First-principles data

According to GGA-PBEsol, TaNi3 [Pmmn] has a frequency of the lowest Γ-point optical mode (negative values denote imaginary frequencies) of 111.0 cm^-1.
At the r²SCAN+D3(BJ) level, Zn3BeSe4 [P-43m] shows a total (electronic + ionic) dielectric constant of 8.9.
According to PET-MAD-S 1.6 (machine-learned potential), LiScRhP [F-43m] has a bulk elastic modulus of 128 GPa.
At the GGA-PBEsol level, PtPb2 [Fm-3m] shows a bulk elastic modulus of 84 GPa.
When CuO (tenorite, C2/c) is measured, the density is 6.5 g/cm³. According to r²SCAN+D3(BJ), CuO [Pnma] has a mass density of 6.717 g/cc, a mean distance to the closest neighbouring atom of 1.935 Å, an a of 6.087 Å, a cell parameter along the b axis of 3.883 Å, a unit cell dimension c of 3.328 Å and a mean Cu-site bond distance (CN = 2) of 1.940 Å.
At the r²SCAN level, In3Na2Cl5 [C2/m] (remark: doubtful) shows an electron effective mass m* of 0.39 m0.
According to B3PW91, Hg7ZnSSe7 [P3m1] has a calculated Eg of 0.38 eV.
At the GGA-PBEsol level, Mg2Ca2AsSe2Cl [Imm2] shows an aggregate compressional wave velocity VP of 4.944 km/s, a speed of sound (shear waves, polycrystal) of 2.894 km/s and a θD from elastic constants of 336.1 K.